First-principles data

crystal	symmetry	theory	calculated bandgap [eV]
Pt$_{2}$ScY	P2$_{1}$/m, #11	DFT-r2SCAN	0.00